Formula & Case & Method & Remark & Most stable charge state from the VBM to the CBM of 4H-SiC [e] \\
\hline
near-interfacial Si DB (three back bonds to O) with added Br in a stack of SiO$_{2}$ on {0001}-oriented 4H-SiC & 4.6 Å into a-SiO$_{2}$ from interface 1 (a-SiO$_{2}$ on Si-face (0001) 4H-SiC) & HISS & one site in one model; shallow levels aren't counted; a lower structure may be missing & 0.00 \\